Computed values

1. rock-salt MgO, substitutional B impurity at the O site: r²SCAN with HSE06 band edges (remark: an unsure finite-size correction) zero-phonon line energy E<sub>ZPL</sub> for capture of an electron by the defect with charge +4 4.91 eV, reorganisation energy λ for electron capture by a centre of charge +4 1.46 eV, mean phonon energy ħω for electron capture at q = +4 86 meV, Huang–Rhys factor S (lower bound, electron capture, q = +4) 16.9, classical NMP barrier (e⁻ capture, initial charge state +4) 2.04 eV, emission linewidth at room temperature for electron capture by the +4 charge state 0.87 eV
2. Cu_Mo defect in a free-standing 2H-MoS<sub>2</sub> monolayer: HSE (remark: such sites, shapes and spins missed their lab check) distance from Cu to the nearest S atom, charge state q = -1 2.30 angstrom, Bader (QTAIM) charge of the Cu atom, q = -1 0.67 e, distance from Cu to the nearest S atom, charge state q = -2 2.30 angstrom, Bader (QTAIM) charge of the Cu atom, q = -2 0.69 e
3. isolated neutral Sb–Xe diatomic system, lowest-energy electronic solution found, vs. two non-interacting atoms: scalar-relativistic Hartree-Fock (remark: not checked against measurements) interaction energy ΔE<sub>int</sub> at 0.35 Å 9916.3 eV, interaction energy ΔE<sub>int</sub> at 0.4 Å 6968.5 eV, interaction energy ΔE<sub>int</sub> at 0.45 Å 5031.2 eV, interaction energy ΔE<sub>int</sub> at 0.5 Å 3725.4 eV, interaction energy ΔE<sub>int</sub> at 0.6 Å 2102.6 eV, interaction energy ΔE<sub>int</sub> at 0.7 Å 1259.0 eV
4. ordered Ga<sub>0.125</sub>Al<sub>0.875</sub>N in Cm, Cr interstitial, ordered alloy: r²SCAN with HSE06 band edges (remark: a lower state may be missing; less sure for a partly filled d or f shell; the host's gap may be too narrow) ε(+1/0) − E<sub>v</sub> 4.14 eV, E<sub>c</sub> − ε(+1/0) 1.09 eV
5. amorphous InGaZnO<sub>4</sub> (a-InGaZnO<sub>4</sub>), O atom (bonded to 1 In and 2 Ga; 2.45 Å from the defect) at interstitial H (charge -1; as a hydroxyl; nearest metals In at 2.6 Å, Zn at 2.6 Å, Ga at 2.7 Å, Ga at 2.8 Å and In at 3.0 Å): r²SCAN (remark: not checked against measurements; a learned potential made the glass; metals trap two of the electrons, and in HSE06 such forms are almost never as stable as charge +1; includes a lasting rearrangement of the glass; without the cell's charged background, about 0.2 eV higher per unit of positive charge; with the core hole its sign may differ) ΔE<sub>B</sub>(O 1s, initial state) with respect to the pristine-film O average -0.05 eV, ΔE<sub>B</sub>(O 1s, initial state) with respect to the same site in the defect-free cell 0.04 eV
6. bare Co(0001) vs. a-HfO<sub>2</sub> (6.7 OH/nm²), initial uptake of tetrakis(dimethylamido)hafnium after the inhibitor 3-hexyne (100 Pa; a full layer wherever it stays), precursor supplied at 10 Pa: transition-state theory on rev-vdW-DF2//r²SCAN+rVV10 (no better than guessing on published processes) (remark: this method missed its lab check on sticking probabilities; first steps on ideal surfaces, not a film's selectivity; one patch of a glass that a learned potential made; this approach missed its lab check on selectivity; uptake on Co(0001) is rough) decadic logarithm of the uptake rate ratio r(Co(0001))/r(HfO<sub>2</sub>) at 150 °C -29.4, decadic logarithm of the uptake rate ratio r(Co(0001))/r(HfO<sub>2</sub>) at 250 °C -25.6, decadic logarithm of the uptake rate ratio r(Co(0001))/r(HfO<sub>2</sub>) at 350 °C -22.7
7. the reaction cyclo[C(CHC)CHCHCHCH]* → CHCHCHC(CH)CHC* on Ru(0001) precovered with 3.9 O per nm², 1.02 nm² cell: RPBE//rev-vdW-DF2 coverage-induced shift of the transition-state energy from its clean-surface value, both relative to the gas phase 0.96 eV
8. reaction of H<sub>2</sub>O<sub>2</sub> with GeH<sub>2</sub>(GeH<sub>3</sub>)<sub>2</sub> in water to give H<sub>2</sub>O and GeH(OH)(GeH<sub>3</sub>)<sub>2</sub>, undissociated species, c = 1 mol/L, pure H2O as implicit solvent only: LC-ωPBE-D3(BJ)/SMD//B3LYP-D4 (remark: checked against only a few measurements) reaction Gibbs energy Δ<sub>r</sub>G at 25 °C -351.4 kJ mol⁻¹
9. ring opening of adsorbed cyclo[CCCH<sub>2</sub>CHCHCHCHCH] to CH<sub>2</sub>CHCHCHCHCHCC* on Cu(111): optB88-vdW//rev-vdW-DF2 (remark: the same calculation in rev-vdW-DF2 missed its lab check) reaction barrier measured from the adsorbed reactant 0.66 eV
10. unsupported monoclinic θ-Al<sub>2</sub>O<sub>3</sub>(010) film (C2/m, 12 cation layers), indexing cell: 11.8 × 2.9 × 5.6 Å, adsorbates: none: r²SCAN+rVV10 (remark: not checked against measurements) mean metal–ligand bond distance ⟨d⟩ in metal layer 7 numbered from the termination with the higher vacuum level 1.850 angstrom, mean metal–ligand bond distance ⟨d⟩ in metal layer 8 numbered from the termination with the higher vacuum level 1.850 angstrom, mean metal–ligand bond distance ⟨d⟩ in metal layer 9 numbered from the termination with the higher vacuum level 1.850 angstrom, mean metal–ligand bond distance ⟨d⟩ in metal layer 10 numbered from the termination with the higher vacuum level 1.848 angstrom, mean metal–ligand bond distance ⟨d⟩ in metal layer 11 numbered from the termination with the higher vacuum level 1.811 angstrom, mean metal–ligand bond distance ⟨d⟩ in metal layer 12 numbered from the termination with the higher vacuum level 1.764 angstrom
11. gaseous RhI(CO)2, name: dicarbonyliodorhodium: PBE0-D3(BJ)//ωB97X-D3(BJ) (remark: not checked against measurements; probably a little low, as the bonds to iodine come out too short) vertical electron affinity 1.90 eV, anion vertical detachment energy 2.82 eV
12. oxidation of the Ge–Si bond in the SiGe cluster model GeH<sub>3</sub>-SiH<sub>3</sub> by H<sub>2</sub>O<sub>2</sub> in aqueous solution, with 3 extra water molecules treated explicitly, 1 mol L⁻¹ etchant, oxidation via a multistep mechanism: ωB97M-V/C-PCM//B3LYP-D4 (remark: this method missed its lab check; ωB97M-V's barriers for Ge and SiGe are far above those from measured etch rates) activation free energy at 25 °C (largest rise from the reactants or any earlier minimum) 141.8 kJ mol⁻¹, decadic logarithm of the Eyring–Polanyi rate per bond in s⁻¹ at 25 °C with etchant at 1 mol dm⁻³ -12.0
13. reactant complex (RC) of the protolysis AlH(CH<sub>3</sub>)<sub>2</sub>(g) + H<sub>2</sub>O<sub>2</sub>(g) → Al(CH<sub>3</sub>)<sub>2</sub>(OOH)(g) + H<sub>2</sub>(g), spin multiplicity 1: ωB97M-V//ωB97X-D3(BJ) (remark: not checked against measurements) H(298 K) − ΣH(free reactants, 298 K) -73.8 kJ mol⁻¹
14. a-InGaZnO (In:Ga:Zn = 4:2:3), O atom (bonded to 2 In, 1 Ga and 1 Zn at 1.98 to 2.21 Å), pristine structure from quench run 4: r²SCAN with semicore states (remark: such values missed their lab check; a learned potential made the glass) ¹⁷O NMR quadrupolar coupling parameter C_Q 1.83 MHz
15. the reaction CCO* → C2* + O* on Ir(111): rev-vdW-DF2 length of the breaking C-O bond in the transition state 1.88 angstrom, imaginary frequency of the transition state (magnitude, rigid slab) 459 cm⁻¹, net Bader charge on the adsorbate in the activated complex -1.16 e, ZPE correction to the forward barrier -0.10 eV
16. amorphous ternary oxide containing indium and gallium in a mole ratio of 1 to 1, In atom (bonded to 5 O; to 6 O without the defect; 2.50 Å from the defect) at an O vacancy (charge 0; the missing O was bonded to 3 In and 1 Ga; nearest metals Ga at 1.8 Å, In at 1.8 Å, In at 2.2 Å, In at 2.5 Å and Ga at 3.3 Å): r²SCAN (remark: such values missed their lab check, which had only other elements; a learned potential made the glass) QCC C_Q for In-115 -53 MHz, quadrupolar asymmetry parameter η<sub>Q</sub> 0.88